| compound | system | theory | remark | isotropic ⁶⁹Ga hyperfine coupling a [MHz] | axial ⁶⁹Ga hyperfine coupling b (A∥ = a + 2b) [MHz] |
|---|---|---|---|---|---|
| GaN | Mo_{i}, charge +3, spin 3/2, about Cs symmetry, nucleus: Ga with 4 N at 1.81 to 2.07 Å and 1 Mo at 2.44 Å, 2.44 Å from the atom with the most spin, mean of 2 alike | r2SCAN on HSE06 geometries | the isotropic part lacks core polarization; in a test radical the isotropic part was over 25% off the all-electron value | -31.4 | 2.75 |